CaGdAgS3 in C2/m by r2SCAN shifted to the HSE06 gap => refractive index at long wavelengths 2.49, electronic permittivity 6.21, refractive index at 589 nm 2.69, birefringence at long wavelengths 0.032, birefringence at 589 nm 0.051, onset of direct absorption at 1 per μm 2.43 eV
Rb₂ReBr₅Cl in I4mm by r2SCAN+rVV10 shifted to the HSE06 gap => refractive index at long wavelengths 1.96, electronic permittivity 3.83, refractive index at 589 nm 2.04, birefringence at long wavelengths 0.045, birefringence at 589 nm 0.065, Abbe number 12
Cs₂BaP₂O₆ in R3̄m by r2SCAN shifted to the HSE06 gap => refractive index at long wavelengths 1.69, electronic permittivity 2.85, refractive index at 589 nm 1.71, birefringence at long wavelengths 0.011, birefringence at 589 nm 0.010, Abbe number 54
Cs3Tb2DyTe6 in C2/m by r2SCAN+rVV10 shifted to the HSE06 gap => refractive index at long wavelengths 2.48, electronic permittivity 6.13, refractive index at 589 nm 2.77, birefringence at long wavelengths 0.113, birefringence at 589 nm 0.212, onset of direct absorption at 1 per μm 2.79 eV